Calculated properties

With rev-vdW-DF2, we obtain for Pd_Al in B20 PtAl (space group P213) (1 in 16) (remark: doubtful: it includes the strain energy of another functional's geometry) a substitutional energy of 2.20 eV. With r2SCAN, we obtain for Ti_Zr in Zr2ZnN (space group R-3m) (1 in 14) a substitutional energy of -0.07 eV. Calculations on Na_Si in Si-III (1 in 64) with LDA (remark: doubtful: it includes the strain energy of another functional's geometry) yield a substitutional energy of 1.81 eV. With SevenNet-0 (machine-learned potential), we obtain for Se_Si (site 2 of 2) in 4H-SiC (1 in 16) a substitutional energy of 3.68 eV. Calculations on Ge substituting for P (site 1 of 2) in NaP2SbS6 (space group P21) (1 in 8) with HSE06 yield a substitutional energy of 1.25 eV. With mBEEF, we obtain for Ag_Cu in stannite Cu2CdSiTe4 (1 in 8) (remark: doubtful: it includes the strain energy of another functional's geometry) a substitutional energy of -0.01 eV. Calculations on Hf_Mo in Chevrel-phase Mo3Te4 (1 in 12) with PET-OMAD-S+D3(BJ) (machine-learned potential) yield a substitutional energy of -0.52 eV. With r2SCAN, we obtain for P_Sb in RbKNaSb (space group F-43m) (1 in 8) a substitutional energy of 1.00 eV. With BEEF-vdW, we obtain for B_Si in Ag2ZnSiTe4 (space group I-42m) (1 in 5) (remark: doubtful: it includes the strain energy of another functional's geometry) a substitutional energy of 1.20 eV. Calculations on vanadium on the Si site in eulytite (Bi4Si3O12) (1 in 6) with BEEF-vdW yield a substitutional energy of 1.65 eV. With r²SCAN+SOC, we obtain for Zr_Hf in Hf2V2C3 (space group C2/m) (1 in 10) (remark: doubtful: it includes the strain energy of another functional's geometry) a substitutional energy of 0.10 eV. Calculations on In substituting for Ge (next to 2 Ge and 2 Si) in GeSi2 (space group Fmmm) (1 in 12) with PBEsol (remark: doubtful) yield a substitutional energy of 0.86 eV.